Computed values

compound, system, functional, remark, result
anatase TiO2 with 3 P for Ti and 1 Li for Ti in 16 formula units, "lowest arrangement found, stress-free, space group P1, the ideal anatase cell's axes a ≤ b, single domain at 0 K and fixed strain", PBEsol, the same calculation in r2SCAN+rVV10 missed its lab check, "large-signal ε_r (E ∥ a, ±1 MV/cm) 35.6; induced polarization along the a axis at 1 MV/cm for the stiffer field polarity 3.03 μC cm⁻²; stored energy density ∫E dP from 0 to 1 MV/cm along a, in the stiffer sense 1.49 J/cm³; P(1 MV/cm) − P(0) along a in the softer sense 3.09 μC cm⁻²; volumetric energy density on charging to 1 MV cm⁻¹ in the dielectrically softer sense along a 1.52 J/cm³"
"originally adsorbate-free amorphous Al₂O₃ following oxygen-to-bromine exchange (0.9 O removed per nm², 2 Br added per O removed)", "reaction O(surface) + Br2(g) → 2 Br(surface) + 1/2 O2(g), cell area 1.11 nm²", r2SCAN+rVV10, "not checked against measurements; a rebuilt layer, which a real surface needn't reach; one patch of a glass that a learned potential made", average ΔE of reaction over the coverage range from zero to the present coverage -0.71 eV
the reaction N2H4* → 2 NH2* on Rh(211) precovered with 1.7 hfac per nm², "1.78 nm² cell, hfac: hexafluoroacetylacetonate", rev-vdW-DF2, this method missed its lab check on clean surfaces' barriers; the layer has a lower arrangement that the search missed; the search may have missed a lower arrangement of the layer; any barrier to entering the layer is left out, transition-state energy referenced to the vapor-phase reactant -1.82 eV
an O vacancy in amorphous In2O3 (in cells of 150 atoms), "Fermi level at the conduction band minimum, against ½O2", DD-PBE0, "a learned potential made the glass; not checked against measurements; some of its traps are shallow in r2SCAN, and may ionise in a larger cell", σ of the defect formation energy E^f over all sampled sites for q = 0 0.46 eV
β-Si3N4(0001) with 6.0 OH and 6.0 NH per nm², "C atom (in C8H25HfN4; bonded to 3 H and N; C-N 1.44 Å; one of 6 alike) of reacted Hf(NMe2)4 (turned into C8H25HfN4 (with H from the slab, on O)), coverage 0.67 per nm²", HSE06 ΔSCF on r2SCAN+rVV10 geometries, "not checked against measurements; the surface is metastable, as it has a lower form; other products may be lower", "core-level C 1s binding-energy shift relative to C bonded to 3 H and N in gaseous Hf(NMe2)4, a mean over 8 such atoms -0.22 eV"
"nitrogen dangling bond with two Si neighbours and one Ga neighbour plus an added F atom, near the interface of Si₃N₄ grown on the polar faces of GaN", "Si₃N₄/GaN interface #1 (Ga-polar, (0001)), 1.4 Å on the amorphous Si₃N₄ side", HSE06, "one site in one model; the carrier is trapped on other atoms nearby; the site was built around H, so may be tight; a lower structure may be missing; not checked against measurements", "energy gained by binding F, relative to interstitial F 4.7 Å into a-Si₃N₄, for E_F at the GaN valence-band edge 0.49 eV"
an As vacancy with added H near the interface of Al2O3 on As-terminated GaAs(001), "0.7 Å into the GaAs from interface 1, the upper As-terminated (001) face of GaAs against Al2O3", r²SCAN, one site in one model; the glass itself may hold the carrier; includes a wider rearrangement of the stack; its depth differs with its charge; the same calculation in HSE06 missed its lab check, energy of the -1/-2 transition level relative to the valence-band edge of GaAs 0.62 eV
"short-circuited metal-insulator-metal stack (metal: Mo(110), insulator: wurtzite Al₀.₆₇Sc₀.₃₃N(0001))", "8 cation planes thick, ordered alloy with zigzag chains of the rarer cation, bcc Mo strained to fit the film, abrupt single-domain model, with Nb in place of the metal of the electrode's first plane at its top interface, polarized toward the top interface, at the interface that the polarization points toward", r2SCAN+rVV10, not checked against measurements, "interface distance d from the film's terminal cations to the electrode's first atomic layer 2.77 Å; buckling of the interfacial electrode plane 0.46 Å; Bader charge summed over the near half of the electrode, per interface area -1.59 e/nm²; average net charge on the film's outermost nitrogen atoms from Bader analysis -2.23 e; furthest extent of the film's nitrogen beyond its last cation layer towards the electrode -0.40 Å"